First-principles data

orthorhombic CaAgZn (Pnma)
functional: DFT (r2SCAN)
reflectivity at 450 nm: 72 %
reflectivity at 550 nm: 72 %
reflectivity at 633 nm: 70 %
reflectivity at 650 nm: 69 %

Ca2Mg4Zn3 (C2/m)
functional: DFT (r2SCAN)
reflectivity at 450 nm: 75 %
reflectivity at 550 nm: 78 %
reflectivity at 633 nm: 77 %
reflectivity at 650 nm: 77 %

ScIrAs (P-62m)
functional: DFT (r2SCAN)
reflectivity at 450 nm: 43 %
reflectivity at 550 nm: 45 %
reflectivity at 633 nm: 45 %
reflectivity at 650 nm: 45 %

AgAuNb2S4 (P-3m1)
functional: DFT (r2SCAN)
reflectivity at 450 nm: 30 %
reflectivity at 550 nm: 36 %
reflectivity at 633 nm: 42 %
reflectivity at 650 nm: 43 %